{"compound": "beta-trisilicon tetranitride", "space_group": "P6₃/m, #176", "system": "phosphorus-for-silicon substitution, charge 0, spin 1/2, about C1 symmetry, nucleus: N with 1 P at 1.67 Å and 2 Si at 1.74 to 1.76 Å, 1.67 Å from the atom with the most spin", "method": "r2SCAN on HSE06 geometries", "remark": "this charge is never the stable one", "¹⁴N quadrupole coupling constant e²qQ/h [MHz]": -2.43, "net unpaired spin inside the atomic Voronoi polyhedron [electrons]": 0.096}